Relaxed structures from a DFT study of these cases:
- solid Sc(C12H22NO2)3 (C12H22NO2 has SMILES CCC(C=C([O-])C(C)(C)C)=NCCOC); molecular crystal, hypothetical packing copied from the Er analogue
- gaseous Sc(C12H22NO2)3 (C12H22NO2 has SMILES CCC(C=C([O-])C(C)(C)C)=NCCOC); hypothetical packing copied from the Er analogue

They can include metastable forms, forms that only their symmetry keeps from distorting, and reference structures, such as a clean host or a free molecule. Many lattices were held, and may come from another functional.

The crystal (Sc(C12H22NO2)3), relaxed in rev-vdW-DF2 with the lattice free:
{"group": "P2_1/c", "cell": {"a": 20.654, "b": 9.661, "c": 19.26, "beta": 92.15}, "sites": [["C", "4e", 0.0299, 0.6129, 0.5601], ["C", "4e", 0.0312, 0.7094, 0.6236], ["C", "4e", 0.0592, 0.1328, 0.6537], ["C", "4e", 0.0844, 0.5946, 0.3228], ["C", "4e", 0.0882, 0.1049, 0.0883], ["C", "4e", 0.0926, 0.53, 0.5571], ["C", "4e", 0.0959, 0.0206, 0.3065], ["C", "4e", 0.1279, 0.157, 0.629], ["C", "4e", 0.138, 0.1996, 0.0967], ["C", "4e", 0.1427, 0.7137, 0.496], ["C", "4e", 0.1428, 0.698, 0.4174], ["C", "4e", 0.1437, 0.047, 0.5744], ["C", "4e", 0.1526, 0.1916, 0.9261], ["C", "4e", 0.173, 0.5547, 0.7276], ["C", "4e", 0.1766, 0.1433, 0.6912], ["C", "4e", 0.2425, 0.5289, 0.7069], ["C", "4e", 0.2557, 0.1462, 0.8807], ["C", "4e", 0.2775, 0.738, 0.6542], ["C", "4e", 0.2822, 0.5931, 0.9148], ["C", "4e", 0.2863, 0.6941, 0.2256], ["C", "4e", 0.2969, 0.6735, 0.099], ["C", "4e", 0.3025, 0.7097, 0.0301], ["C", "4e", 0.3148, 0.0569, 0.8946], ["C", "4e", 0.3302, 0.6085, 0.9774], ["C", "4e", 0.3448, 0.0353, 0.5076], ["C", "4e", 0.3575, 0.7, 0.2517], ["C", "4e", 0.3685, 0.2031, 0.7128], ["C", "4e", 0.3859, 0.1555, 0.1058], ["C", "4e", 0.3936, 0.6727, 0.9525], ["C", "4e", 0.399, 0.109, 0.9799], ["C", "4e", 0.4159, 0.2008, 0.1764], ["C", "4e", 0.4232, 0.145, 0.0477], ["C", "4e", 0.4263, 0.067, 0.219], ["C", "4e", 0.4501, 0.1131, 0.9249], ["C", "4e", 0.4592, 0.2415, 0.3946], ["C", "4e", 0.4808, 0.2238, 0.6708], ["H", "4e", 0.0106, 0.0399, 0.9359], ["H", "4e", 0.0134, 0.2283, 0.3756], ["H", "4e", 0.0203, 0.6723, 0.5121], ["H", "4e", 0.0224, 0.1422, 0.6108], ["H", "4e", 0.035, 0.6498, 0.6723], ["H", "4e", 0.0388, 0.5402, 0.3098], ["H", "4e", 0.0403, 0.134, 0.1051], ["H", "4e", 0.0466, 0.2066, 0.6948], ["H", "4e", 0.0557, 0.0274, 0.6753], ["H", "4e", 0.0671, 0.0833, 0.2682], ["H", "4e", 0.0727, 0.719, 0.1236], ["H", "4e", 0.0754, 0.5852, 0.8071], ["H", "4e", 0.0884, 0.6857, 0.2882], ["H", "4e", 0.0921, 0.066, 0.3585], ["H", "4e", 0.1, 0.7247, 0.0091], ["H", "4e", 0.1068, 0.0463, 0.5313], ["H", "4e", 0.118, 0.1505, 0.9625], ["H", "4e", 0.1256, 0.5245, 0.3133], ["H", "4e", 0.1323, 0.1838, 0.8723], ["H", "4e", 0.1389, 0.5181, 0.6861], ["H", "4e", 0.1451, 0.5566, 0.0983], ["H", "4e", 0.1474, 0.6989, 0.8928], ["H", "4e", 0.1637, 0.1989, 0.438], ["H", "4e", 0.1641, 0.6669, 0.7356], ["H", "4e", 0.167, 0.2212, 0.7315], ["H", "4e", 0.1728, 0.0392, 0.7142], ["H", "4e", 0.1842, 0.6333, 0.4025], ["H", "4e", 0.1855, 0.7252, 0.0122], ["H", "4e", 0.1915, 0.0668, 0.553], ["H", "4e", 0.2264, 0.1583, 0.6741], ["H", "4e", 0.2334, 0.1266, 0.8285], ["H", "4e", 0.2366, 0.5441, 0.9298], ["H", "4e", 0.248, 0.0814, 0.1945], ["H", "4e", 0.2553, 0.7408, 0.2644], ["H", "4e", 0.2677, 0.2422, 0.3851], ["H", "4e", 0.2706, 0.6943, 0.8912], ["H", "4e", 0.2714, 0.5849, 0.2203], ["H", "4e", 0.2757, 0.5512, 0.7518], ["H", "4e", 0.3007, 0.5532, 0.3882], ["H", "4e", 0.3016, 0.0856, 0.5281], ["H", "4e", 0.3035, 0.5268, 0.8749], ["H", "4e", 0.3107, 0.5689, 0.1144], ["H", "4e", 0.3225, 0.244, 0.2225], ["H", "4e", 0.3504, 0.0814, 0.8553], ["H", "4e", 0.3576, 0.1106, 0.6808], ["H", "4e", 0.3628, 0.103, 0.4666], ["H", "4e", 0.3645, 0.6433, 0.3009], ["H", "4e", 0.3735, 0.6927, 0.7607], ["H", "4e", 0.3796, 0.0144, 0.2254], ["H", "4e", 0.3827, 0.0317, 0.5495], ["H", "4e", 0.3848, 0.7231, 0.431], ["H", "4e", 0.3895, 0.6538, 0.2134], ["H", "4e", 0.3905, 0.1681, 0.7627], ["H", "4e", 0.4141, 0.6071, 0.9119], ["H", "4e", 0.4146, 0.2038, 0.3677], ["H", "4e", 0.4297, 0.6814, 0.9959], ["H", "4e", 0.4393, 0.0382, 0.8829], ["H", "4e", 0.4482, 0.0896, 0.2708], ["H", "4e", 0.4586, 0.5046, 0.6922], ["H", "4e", 0.4722, 0.1668, 0.436], ["H", "4e", 0.4743, 0.1723, 0.0524], ["H", "4e", 0.476, 0.1316, 0.6372], ["H", "4e", 0.4815, 0.709, 0.3498], ["H", "4e", 0.4965, 0.0792, 0.9494], ["H", "4e", 0.4981, 0.1895, 0.7229], ["H", "4e", 0.4983, 0.2414, 0.3572], ["N", "4e", 0.1461, 0.5791, 0.5312], ["N", "4e", 0.2581, 0.6092, 0.645], ["N", "4e", 0.3375, 0.0798, 0.9661], ["O", "4e", 0.0834, 0.6334, 0.3938], ["O", "4e", 0.1626, 0.0192, 0.2908], ["O", "4e", 0.1969, 0.1757, 0.0785], ["O", "4e", 0.2105, 0.11, 0.9328], ["O", "4e", 0.2865, 0.6689, 0.5056], ["O", "4e", 0.3252, 0.1232, 0.1057], ["Sc", "4e", 0.2558, 0.021, 0.0424]]}

A free molecule (36 C, 66 H, 3 N, 6 O and 1 Sc atoms), relaxed in rev-vdW-DF2:
112
pbc="F F F"
H -0.584 -4.531 -0.374
H 3.232 2.451 -1.983
H -3.055 3.702 1.315
H 3.741 -3.546 3.855
H 3.165 -1.845 3.992
H 4.849 -2.184 3.467
H -1.629 -3.605 -5.183
H -0.918 -4.032 -3.586
H 0.153 -3.551 -4.949
H 0.605 -2.597 3.962
H 0.47 -2.94 2.204
H -1.001 -2.501 3.145
H 2.71 -3.431 -2.328
H 1.352 -4.562 -2.492
H 2.972 -5.176 -2.081
H 1.443 2.774 -5.318
H 1.622 3.481 -3.691
H 0.12 2.647 -4.133
H -2.791 3.41 5.386
H -2.153 1.815 4.919
H -3.581 2.469 4.094
H -3.188 -3.506 2.112
H -4.712 -3.184 1.244
H -3.569 -1.846 1.567
H -2.557 -5.298 0.403
H -2.589 -4.914 -1.342
H -4.105 -4.98 -0.415
H -3.163 -2.526 -2.127
H -3.635 -1.306 -0.914
H -4.708 -2.699 -1.243
H 4.957 4.399 0.422
H 3.841 4.308 -0.958
H 5.05 3.018 -0.696
H 4.719 2.934 2.41
H 4.859 1.5 1.359
H 3.469 1.66 2.464
H 2.979 4.7 1.966
H 1.674 3.475 2.001
H 1.852 4.542 0.588
H -3.395 0.711 -2.063
H -4.691 1.819 -2.594
H -4.718 1.137 -0.944
H -1.621 2.429 -2.663
H -1.735 4.1 -2.051
H -2.917 3.512 -3.256
H -4.889 3.55 -0.043
H -4.827 4.13 -1.724
H -3.671 4.764 -0.531
H 4.421 -1.007 1.329
H 2.795 -0.641 2.003
H 1.019 -1.577 -3.671
H 0.071 -2.285 -2.327
H 2.868 -4.065 0.164
H 1.488 -5.135 -0.058
H 1.395 0.466 -4.325
H 2.894 1.304 -3.921
H -0.753 3.709 3.925
H -2.196 4.356 3.159
H 2.906 -0.547 -0.492
H 3.362 -2.253 -0.546
H -0.559 0.448 -3.57
H -1.334 -0.284 -2.162
H 0.03 1.977 4.228
H 1.264 1.442 3.061
H 0.693 -0.364 4.672
H -1.026 -0.297 4.136
O 3.359 -2.644 2.069
O -0.981 -2.006 -4.103
O -1.412 -1.401 0.331
O 1.693 1.245 0.692
O -1.541 1.296 -0.382
C -0.41 -3.476 -0.165
C 2.5 1.86 -1.436
C -2.365 2.878 1.155
C 0.966 -3.066 -0.14
C 1.581 1.112 -2.249
C -1.515 2.547 2.247
C -1.511 -2.665 0.048
C 2.481 1.958 -0.057
C -2.341 2.265 -0.09
N 1.343 -1.82 0.062
N 0.595 0.394 -1.762
N -0.641 1.556 2.213
O 0.337 -0.956 2.707
C 3.802 -2.543 3.411
C -0.83 -3.368 -4.469
C 0.084 -2.332 3.024
C 2.264 -4.35 -1.915
C 1.213 2.628 -4.252
C -2.608 2.739 4.533
C -3.646 -2.911 1.305
C -3.045 -4.68 -0.367
C -3.657 -2.379 -1.152
C 4.356 3.709 -0.192
C 4.147 2.216 1.801
C 2.407 3.981 1.357
C -4.06 1.524 -1.74
C -2.322 3.224 -2.374
C -4.209 3.859 -0.852
C 3.375 -1.373 1.412
C 0.023 -1.585 -3.177
C 1.947 -4.201 -0.419
C 1.805 1.303 -3.745
C -1.718 3.419 3.481
C 2.776 -1.512 0.021
C -0.374 -0.196 -2.692
C 0.21 1.311 3.37
C 0.022 -0.115 3.825
C -2.952 -3.186 -0.043
C 3.364 2.959 0.705
C -3.246 2.732 -1.243
Sc -0.037 0.123 0.455

A free molecule (36 C, 66 H, 3 N, 6 O and 1 Sc atoms), relaxed in rev-vdW-DF2:
112
pbc="F F F"
H -0.84 -4.52 0.003
H 3.247 2.168 -2.247
H -3.345 3.31 1.474
H 4.966 -2.185 3.302
H 3.849 -3.482 3.849
H 3.331 -1.759 3.91
H -1.269 -4.206 -3.299
H -0.249 -3.852 -4.737
H -2.041 -3.828 -4.88
H 0.756 -2.451 4.162
H 0.566 -2.904 2.434
H -0.87 -2.373 3.383
H 2.372 -3.762 -2.218
H 0.951 -4.826 -2.203
H 2.562 -5.493 -1.839
H 1.54 3.188 -3.925
H 0 2.364 -4.241
H 1.255 2.41 -5.505
H -1.381 5.092 2.686
H -0.016 4.326 3.519
H -1.323 5.077 4.469
H -3.278 -3.107 2.51
H -4.821 -2.797 1.669
H -3.6 -1.495 1.806
H -2.811 -5.101 0.972
H -2.906 -4.896 -0.801
H -4.377 -4.783 0.19
H -3.38 -2.575 -1.808
H -3.733 -1.211 -0.715
H -4.894 -2.564 -0.856
H 3.98 4.05 -1.364
H 5.138 2.723 -1.063
H 5.149 4.172 -0.031
H 4.92 2.846 2.052
H 4.957 1.345 1.09
H 3.617 1.637 2.229
H 3.245 4.662 1.556
H 1.892 3.5 1.719
H 2.058 4.468 0.234
H -4.684 1.038 -1.08
H -3.305 0.747 -2.174
H -4.626 1.837 -2.675
H -1.598 2.612 -2.596
H -1.826 4.219 -1.86
H -2.943 3.663 -3.14
H -5.005 3.335 -0.01
H -4.898 4.078 -1.621
H -3.823 4.64 -0.319
H 4.431 -1.138 1.117
H 2.873 -0.671 1.88
H 0.778 -1.856 -3.625
H -0.124 -2.442 -2.193
H 2.659 -4.195 0.303
H 1.219 -5.206 0.259
H 1.227 0.151 -4.401
H 2.76 0.979 -4.118
H -2.956 3.376 3.617
H -1.638 2.581 4.471
H 2.819 -0.739 -0.622
H 3.191 -2.466 -0.589
H -0.699 0.248 -3.553
H -1.427 -0.373 -2.071
H 0.253 2.167 4.074
H 1.382 1.531 2.858
H 0.985 -0.132 4.68
H -0.772 -0.128 4.281
O 3.375 -2.684 2.036
O -1.262 -2.208 -3.923
O -1.476 -1.303 0.477
O 1.759 1.199 0.552
O -1.443 1.382 -0.435
C -0.604 -3.463 0.113
C 2.513 1.642 -1.64
C -2.53 2.628 1.243
C 0.79 -3.126 0.033
C 1.531 0.892 -2.374
C -1.618 2.356 2.301
C -1.651 -2.58 0.309
C 2.551 1.825 -0.27
C -2.373 2.198 -0.068
N 1.241 -1.891 0.118
N 0.547 0.234 -1.807
N -0.584 1.544 2.176
O 0.485 -0.892 2.804
C 3.908 -2.512 3.338
C -1.195 -3.594 -4.22
C 0.215 -2.235 3.222
C 1.908 -4.618 -1.702
C 1.085 2.317 -4.421
C -1.103 4.49 3.564
C -3.741 -2.576 1.661
C -3.303 -4.539 0.162
C -3.824 -2.299 -0.837
C 4.495 3.475 -0.579
C 4.294 2.119 1.51
C 2.62 3.932 1.016
C -4.014 1.507 -1.819
C -2.353 3.339 -2.267
C -4.305 3.75 -0.753
C 3.383 -1.459 1.298
C -0.188 -1.788 -3.079
C 1.697 -4.33 -0.207
C 1.683 1.007 -3.886
C -1.878 3.163 3.568
C 2.68 -1.661 -0.036
C -0.494 -0.357 -2.653
C 0.367 1.418 3.276
C 0.246 0.034 3.871
C -3.119 -3.027 0.325
C 3.505 2.83 0.396
C -3.274 2.71 -1.206
Sc -0.012 0.129 0.434
